DFT results

HfO2 (Pca21), F on O's site, on the O site with 3 Hf neighbours at a mean 2.10 Å, net spin 1 μB at charge 0 and 0 μB at charge -1, in a metastable form at charge 0 | DFT-r2SCAN (remark: one charge is never the lowest (negative U); such energies were too low in their lab check) | vertical photoionization energy (electron release from charge -1) 1.63 eV | vertical emission energy if radiative (hole capture at charge -1) 3.31 eV
beta-Si3N4 (P63/m), As on Si's site, net spin 1 μB at charge -4 and 0 μB at charge -5 | HISS (remark: it has rearranged away from the named sites; one charge is never the lowest (negative U); an unsure charge correction; such values missed their lab check) | vertical photoionization energy (electron release from charge -5) 1.50 eV | vertical emission energy if radiative (hole capture at charge -5) 5.13 eV